Task: estimate the r2SCAN+D3(BJ) result for a 2D sheet of ordered GaSe0.5S0.5 (two layers, parallel, S over Se) (remark: doubtful).
Answer: EA 3.57 eV

Task: estimate the rev-vdW-DF2 result for a sheet of WTe2 (two layers, parallel, Te over a hollow) (remark: doubtful).
Answer: EA 3.85 eV

Q: What does r2SCAN+D3(BJ) give for a 2D sheet of GaSe?
A: The EA is 3.57 eV.

Task: estimate the HSE06@PBE result for a 2D sheet of WSTe (two layers, turned 180°, S over Te) (remark: doubtful).
Answer: EA 2.74 eV

Task: estimate the BLYP+D3(BJ) result for a sheet of In2SeS (two layers, parallel, S over a hollow) (remark: doubtful).
Answer: EA 4.42 eV

Task: estimate the r2SCAN+D3(BJ) result for a 2D sheet of BiSbSe2Te (two layers, parallel, Se over Te).
Answer: EA 4.70 eV

Task: estimate the revPBE+D3(BJ) result for a 2D sheet of BiSbS3 (remark: doubtful).
Answer: EA 5.10 eV

Task: estimate the HSEsol result for a 2D sheet of Bi2Te3 (two layers, parallel, Te over a deeper Te).
Answer: EA 4.47 eV

Q: What does DFT-HSE06 give for a 2D sheet of BiSbSTe2 (two layers, turned 180°, Te over Te) (remark: doubtful)?
A: The EA is 4.16 eV.

Q: What does PBE+D3(BJ) give for a 2D sheet of GaS (two layers, turned 180°, S over a hollow)?
A: The EA is 3.88 eV.

Q: What does PBE+D3(BJ) give for a 2D sheet of MoTe2 (two layers, parallel, Te over Te)?
A: The EA is 3.78 eV.

Task: estimate the DFT-PBE result for a 2D sheet of PtO2 (two layers, parallel, O over O).
Answer: EA 5.37 eV